First-principles data

Task: estimate the CHGNet 0.3.0 (machine-learned potential) result for HfCo2Si in P4/mmm, No. 123 ([110] axis strained uniaxially by +1%) (remark: doubtful: it relaxed to a cell whose proportions differ from the given one's by over 8%).
Answer: volume per atom 13.2 Å³/atom

Q: What does DFT (LDA) give for Mg3CO in Cmme, No. 67?
A: The volume per atom is 13.7 Å³/atom.